DFT results

Crystal & Symmetry & Functional & Result \\
\hline
In2Al2AsSb3 & Pmm2, #25 & vdW-DF2 & shear modulus (Hill average) 21.67 GPa; Young's modulus (Hill average) 54.15 GPa; Poisson's ratio (Hill average) 0.250; Vickers hardness (empirical estimate) 3.272 GPa; longitudinal speed of sound in a polycrystal 3.828 km/s; transverse speed of sound in a polycrystal 2.211 km/s \\
CsAgBr2 & R-3m, #166 & LDA & shear modulus (Hill average) 9.18 GPa; Young's modulus (Hill average) 25.55 GPa; elastic constant C11 45.68 GPa; elastic constant C12 36.08 GPa; elastic constant C13 33.87 GPa \\
NaCd2InSe3S & Cm, #8 & PET-MAD-S 1.6 (machine-learned potential) & shear modulus (Hill average) 11.52 GPa; Young's modulus (Hill average) 31.59 GPa; highest zone-centre vibration of the computed cell 298.1 cm⁻¹; energy of mixing from NaCd2InS4 and NaCd2InSe4 in the I-42m structure 0.866 meV/atom; Poisson's ratio (Hill average) 0.371; longitudinal speed of sound in a polycrystal 3.501 km/s \\
BaSr3Li3AgAs4 & Cm, #8 & PET-MAD-S 1.6 (machine-learned potential) & shear modulus (Hill average) 33.35 GPa; Young's modulus (Hill average) 79.91 GPa; highest zone-centre vibration of the computed cell 416.2 cm⁻¹; energy of mixing from Ba4Li3AgAs4 and Sr4Li3AgAs4 in the Imm2 structure 3.953 meV/atom; Poisson's ratio (Hill average) 0.198; longitudinal speed of sound in a polycrystal 4.384 km/s \\
Ca3PCl3 & Pm-3m & PET-OMAD-S (machine-learned potential) & shear modulus (Hill average) 30.05 GPa; Young's modulus (Hill average) 73.48 GPa; elastic constant C11 105.3 GPa; elastic constant C12 13.55 GPa; elastic constant C44 22.49 GPa; Poisson's ratio (Hill average) 0.223 \\
MgMnCo2 & P4/mmm, #123 & PET-OMat-S (machine-learned potential) & shear modulus (Hill average) 75.93 GPa; Young's modulus (Hill average) 190.5 GPa; elastic constant C11 221.6 GPa; elastic constant C12 109.9 GPa; elastic constant C13 87.62 GPa; elastic constant C33 169.1 GPa \\
Al4P2AsSb & Amm2, #38 & PET-OMat-S+D3(BJ) (machine-learned potential) & shear modulus (Hill average) 36.64 GPa; Young's modulus (Hill average) 94.19 GPa; Poisson's ratio (Hill average) 0.285; Vickers hardness (empirical estimate) 5.533 GPa; longitudinal speed of sound in a polycrystal 6.058 km/s; transverse speed of sound in a polycrystal 3.320 km/s \\
Ba2ZnO2BrCl & Cm, #8 & GGA-PBEsol & shear modulus (Hill average) 17.75 GPa; Young's modulus (Hill average) 46.29 GPa; highest zone-centre vibration of the computed cell 691.3 cm⁻¹; energy of mixing from Ba2ZnO2Cl2 and Ba2ZnO2Br2 in the C2/m structure 3.860 meV/atom; Poisson's ratio (Hill average) 0.304; longitudinal speed of sound in a polycrystal 3.564 km/s \\